SiMe3(NMe2) adsorbed on hydroxylated anatase TiO2(001), with 4.7 terminal OH per nm², adsorbed as the whole molecule, 0.78 per square nanometre
functional: HSE06-D3//r2SCAN+rVV10
remark: not checked against measurements; the real surface's reconstruction is left out; at best metastable, as a reacted form is lower in r2SCAN+rVV10
adsorption energy (negative if bound): -1.07 eV

V(NMe2)4 adsorbed on α-cristobalite SiO2(101) with 4.9 single silanols per nm², adsorbed as the whole molecule, 0.61 per square nanometre
functional: RPBE-D3//r2SCAN+rVV10
remark: the same calculation in r2SCAN+rVV10 missed its lab check; at best metastable, as a reacted form is lower in r2SCAN+rVV10
adsorption energy (negative if bound): -0.96 eV

MoO2Br2 on Mo(110) with 5.3 preadsorbed H atoms per nm², lateral cell area: 1.12 nm²
functional: RPBE//rev-vdW-DF2
remark: the same calculation in rev-vdW-DF2 missed its lab check on clean surfaces; it may split as it lands
adsorption energy E_ads (negative = bound): -3.16 eV
ΔE_ads relative to the clean surface (positive = weaker adsorption): 0.14 eV

Ni(PF3)4/hydroxylated α-Al2O3(0001), bridging OH density 15.3 nm⁻², adsorbed as the whole molecule, 0.73 per square nanometre
functional: ωB97M-V//r2SCAN+rVV10
remark: not checked against measurements
adsorption energy (negative if bound): -0.76 eV

N2O on the fluorinated (111) surface of bixbyite In2O3 carrying 10.1 F atoms per nm², adsorbed as the whole molecule, 0.56 per square nanometre
functional: HSE06-D3//r2SCAN+rVV10
remark: not checked against measurements; one of several forms of this termination
adsorption energy (negative if bound): -0.45 eV

MoO2Cl2/Cu(100), clean surface, adsorbed as the whole molecule, 0.99 per square nanometre
functional: r2SCAN+rVV10
remark: this method missed its lab check; at best metastable, as a reacted form is lower in r2SCAN+rVV10
adsorption energy (negative if bound): -2.10 eV

SiH3Cl/W(110), clean surface, adsorbed as the whole molecule, 0.88 per square nanometre
functional: RPBE
remark: the same calculation in r2SCAN+rVV10 missed its lab check; at best metastable, as a reacted form is lower in r2SCAN+rVV10
adsorption energy (negative if bound): -2.15 eV

HF on CsCl-type RuSi(110) terminated by both Ru and Si
functional: rev-vdW-DF2
remark: this method missed its lab check
adsorption energy E_ads (negative = bound): -0.18 eV

amorphous HfO2 bearing 6.7 OH per nm², with adsorbed HfF4, adsorbed as the whole molecule, 0.84 per square nanometre
functional: rev-vdW-DF2//r2SCAN+rVV10
remark: not checked against measurements; one small patch, and a learned potential made the glass
adsorption energy (negative if bound): -2.69 eV

EtSH adsorbed on Si(100)-(2×1), with one Cl on each dimer atom, coverage 0.85 per nm², intact
functional: r2SCAN+rVV10
remark: not checked against measurements
adsorption energy (negative if bound): -0.27 eV

cyclo-CH2CH2CH2CH2CH2CH2CHCH adsorbed on Ru(0001)
functional: optB88-vdW//rev-vdW-DF2
remark: the same calculation in rev-vdW-DF2 missed its lab check
adsorption energy E_ads (negative = bound): -1.77 eV
reaction energy of formation from gaseous CH4 and gaseous H2: 5.05 eV

Ru(CO)4 adsorbed on the (100) facet of RuAl with Al as the terminating layer
functional: rev-vdW-DF2
remark: this method missed its lab check
adsorption energy E_ads (negative = bound): -3.08 eV
ΔE_form (ref. Ru(s), CH4(g), H2O(g), H2(g)): 5.95 eV

O2 on hydroxylated β-Ga2O3(010) carrying 5.8 on-top and 5.8 bridging OH groups per square nanometre, adsorbed as the whole molecule, 0.73 per square nanometre
functional: ωB97M-V//r2SCAN+rVV10
remark: not checked against measurements
adsorption energy (negative if bound): -0.19 eV

H2S adsorbed on AlN(0001), with three F for every four top Al atoms, coverage 1.00 per nm², intact
functional: r2SCAN+rVV10
remark: not checked against measurements; the slab has an unscreened polarization field; a bond of the surface opens
adsorption energy (negative if bound): -1.82 eV

IrF3 on the (211) surface of iridium
functional: rev-vdW-DF2
remark: this method missed its lab check; some starts fell apart, so it may be short-lived
adsorption energy E_ads (negative = bound): -4.56 eV
E_f [reference phases: Ir(s), HF(g), H2(g)]: 0.98 eV

SiMe4 adsorbed on Si0.5Ge0.5(100)-(2×1), with one H on each dimer atom, adsorbed as the whole molecule, 0.82 per square nanometre
functional: r2SCAN+rVV10
remark: not checked against measurements; one random arrangement of the alloy
adsorption energy (negative if bound): -0.30 eV